chlorine-covered silicon (001)-2×1 surface containing rebonded SB steps, reaction GeH4(g) + Cl* → H* + GeH3Cl(g) (exchange with a surface group; the two bonds swap partners) at a surface Si atom that is rebonded to a step, surface supercell of 4.73 nm²; transition-state theory on RPBE//r²SCAN+rVV10 (remark: not checked against measurements); log10 of the rate of crossing the barrier in s⁻¹ (from the gas at 1 Torr, per free site, 400 °C): -13.6; log10 of the rate of crossing the barrier in s⁻¹ (from the gas at 1 Torr, per free site, 600 °C): -9.8; log10 of the rate of crossing the barrier in s⁻¹ (from the gas at 1 Torr, per free site, 800 °C): -7.3; log10 of the rate of crossing the barrier in s⁻¹ (from the gas at 1 Torr, per free site, 1000 °C): -5.6
α-cristobalite SiO2(101) surface with a single-silanol density of 4.9 nm⁻², reaction O-MoOCl3* + H2S → O-MoOCl2(SH)* + HCl (co-reactant's ligand exchange; following O-H* + MoOCl4 → O-MoOCl3* + HCl; the grafted Mo is bonded to one O of the surface), surface supercell of 1.63 nm²; transition-state theory on RPBE//r²SCAN+rVV10 (remark: r2SCAN+rVV10 missed its lab check on barriers; the products lie above the transition state); log10 of the rate of crossing the barrier in s⁻¹ (from the gas at 1 Torr, per free site, 100 °C): -2.9; log10 of the rate of crossing the barrier in s⁻¹ (from the gas at 1 Torr, per free site, 200 °C): -1.9; log10 of the rate of crossing the barrier in s⁻¹ (from the gas at 1 Torr, per free site, 300 °C): -1.3; log10 of the rate of crossing the barrier in s⁻¹ (from the gas at 1 Torr, per free site, 400 °C): -0.8